First-principles data

compound & method & remark & formation energy when neutral (from hcp Re, H2 gas and bcc Mo) [eV] \\
\hline
Re on Mo's site beside an adatom of H in free-standing monolayer 2H-MoS2 & rev-vdW-DF2 & not checked against measurements & 2.65 \\